Computed values

With LAK, we obtain for rhombohedral CdSnO₃ (space group R32) (remark: doubtful: it includes the strain energy of another functional's geometry) a ΔH_f of -1.76 eV atom⁻¹.
With LDA, we obtain for monoclinic Pb₅STe₄ (space group C2/m) (remark: doubtful: it includes the strain energy of another functional's geometry) a ΔH_f of -0.41 eV atom⁻¹.
With WC, we obtain for orthorhombic CrW₃C₂N₂ (space group Fmm2) (remark: doubtful: it includes the strain energy of another functional's geometry) a ΔH_f of -0.36 eV atom⁻¹.
Calculations on cubic ZrSiO₄ (space group F-43m) with LDA yield a ΔH_f of -3.18 eV atom⁻¹. Experiment gives ZrSiO4 (phase not stated) a formation enthalpy of -484 kcal/mol, or -3.5 eV/atom (298 K).
Calculations on rhombohedral Mg₅S₄Se (space group R3m) with PET-MAD-S 1.6 (machine-learned potential) yield a ΔH_f of -1.63 eV atom⁻¹.
Calculations on rhombohedral Pb₂TeS (space group R-3m) with r2SCAN yield a ΔH_f of -0.57 eV atom⁻¹.
Calculations on orthorhombic NbZrTi₂O₈ (space group Imm2) with LAK (remark: doubtful: it includes the strain energy of another functional's geometry) yield a ΔH_f of -3.36 eV atom⁻¹.
Calculations on Ni2B2O5 (space group P-1) with PBE+U yield a ΔH_f of -2.15 eV atom⁻¹.
With PBE+D3(BJ), we obtain for trigonal Mo₂SSe₂Te (space group P3m1) (P3m1 ordering, 27% unlike pairs) a ΔH_f of -0.64 eV atom⁻¹.
With PBE, we obtain for cubic ScNbFe₄ (space group F-43m) a ΔH_f of -0.21 eV atom⁻¹.
With revPBE, we obtain for KScF4 (space group I-4m2) a ΔH_f of -3.38 eV atom⁻¹.
With PBEsol, we obtain for rhombohedral TiAlO₃ (space group R3c) a ΔH_f of -2.92 eV atom⁻¹.